TiIrGe (11-20) (P-6m2), 10.6 Å film
functional: r²SCAN+SOC
work function Φ: 4.62 eV

B-type Sc2O3 (C2/m), Na substituting for Sc (site 3 of 3), 1 in 12
functional: DFT (PBEsol)
substitutional energy: 8.96 eV

HfTiNiSi2 (Pmc21)
functional: SCAN
remark: doubtful: it includes the strain energy of another functional's geometry
enthalpy of formation: -0.77 eV/atom

TiNbCo2Al2 (Pm)
functional: DFT (PBEsol)
calculated bandgap: 0.00 eV

Nb2MoSe4Te2 (P3m1), tantalum replacing niobium (TaNb) (site 2 of 2), 12.5% Ta
functional: rVV10
remark: doubtful: the cells may differ in a second way, such as a distortion that only some of them made, so their differences needn't come from the stated change
average distance from the impurity site to the 6 nearest atoms: 2.633 angstrom

La3Ni4Si2 (010) (C2/m), 6.0 Å film
functional: r²SCAN+rVV10
surface energy σ: 1.61 J m-2

Mg2PdAu8 (110) (C2/m), 11.6 Å film
functional: DFT (r2SCAN)
N(E) within ~0.2 eV of E_F: 0.293 states/eV per atom

Nb3VRu4 (P4/mmm), neutral vanadium vacancy (Vac_V), 32-atom cell
functional: DFT (PBEsol)
N(E) within ~0.4 eV of E_F: 0.951 states/eV per atom

BaH2TeO2F4 (Pmn21), Bi substituting for Te, 1 in 4
functional: MACE-MPA-0 (machine-learned potential)
substitutional energy: -0.50 eV

Fe3Ni5 (R3m), (11-20) surface, 3.7 Å film
functional: DFT (r2SCAN)
magnetic moment per atom: 1.65 μB per atom

Rh3Cu (R-3m)
functional: hybrid DFT (HSE06)
calculated bandgap: 0.00 eV

Sr3Ga3Al2 (P21/m), neutral gallium vacancy (VGa) (9-fold site), 32-atom cell
functional: hybrid DFT (HSE06)
N(E) within ~0.4 eV of E_F: 0.307 states/eV per atom

La5Pb3Se (P63/mcm), neutral selenium antisite on the lead site (SePb), 36-atom cell, from the pure elements
functional: hybrid DFT (HSE06)
remark: doubtful: it includes the strain energy of another functional's geometry
defect formation enthalpy ΔH_f: -1.29 eV

Rb2KInF6 (I4/m)
functional: hybrid DFT (HSE06)
calculated max. energy gap near E_F: 7.559 eV
calculated HOMO-LUMO gap: 7.559 eV

NbFeP (Pnma)
functional: hybrid DFT (HSE06)
volume per atom: 12.3 Å3/atom

RbCrI3 (C2/m)
functional: DFT (r2SCAN)
enthalpy of formation: -1.19 eV/atom